1. silver hafnium sulfide Ag₂HfS₃ [Cmce, #64]: r2SCAN meta-GGA high-frequency dielectric constant 8.99, ε_ionic 12.0, RI 3.00, birefringence magnitude 0.220, sub-bandgap reflectance 0.250, electronic polarizability volume 21.2 Å³ per formula unit
2. cesium palladium chloride CsPdCl₃ [Ibam, #72], mobile electrons: r2SCAN with spin–orbit coupling thermopower S with 1e+18 carriers/cm³ at 900 K -775 uV/K, thermopower S with 1e+19 carriers/cm³ at 900 K -578 uV/K, thermopower S with 1e+20 carriers/cm³ at 900 K -379 uV/K, thermopower S with 1e+21 carriers/cm³ at 900 K -175 uV/K
3. lead hafnium sulfide PbHfS₃ [Pnma, #62]: r2SCAN+rVV10 single-axis rms displacement u_rms (Pb, 298 K) 0.137 Å, single-axis rms displacement u_rms (Hf, 298 K) 0.096 Å, single-axis rms displacement u_rms (S, 298 K) 0.099 Å
4. TaSb2 [C2/m]: HSE06 with spin–orbit coupling Seebeck coefficient S (undoped, DOS scattering, 300 K) -26 uV/K, Seebeck coefficient S (undoped, DOS scattering, 600 K) -34 uV/K, Seebeck coefficient S (undoped, DOS scattering, 900 K) -28 uV/K
5. Li7TaO6 [R3]: r2SCAN meta-GGA Kurtz–Perry effective second-harmonic generation coefficient dKP 0.74 pm/V, d_max for E(2ω) ∥ E(ω) 1.08 pm/V, Miller's delta 0.066 pm/V
6. lead titanium oxide Pb₃TiO₅ [P2₁, #4]: r2SCAN meta-GGA highest phonon frequency ω_max 777 cm-1, highest long-wavelength LO phonon frequency ωLO 777 cm-1, centroid of the phonon DOS 269 cm-1, Debye temperature from the mean phonon frequency 517 K, largest phonon band gap 91 cm-1, ZPE 50.1 meV/atom
7. 2H-LaBr2 [P63/mmc]: r2SCAN+rVV10 single-axis rms displacement u_rms (La, 0 K) 0.039 Å, single-axis rms displacement u_rms (Br, 0 K) 0.049 Å
8. Na₆Mg₂(CO₃)₄(SO₄) [Fd3̄, #203]: r2SCAN meta-GGA single-axis rms displacement u_rms (Na, 0 K) 0.068 Å, single-axis rms displacement u_rms (Mg, 0 K) 0.052 Å, single-axis rms displacement u_rms (C, 0 K) 0.051 Å, single-axis rms displacement u_rms (S, 0 K) 0.047 Å, single-axis rms displacement u_rms (O, 0 K) 0.063 Å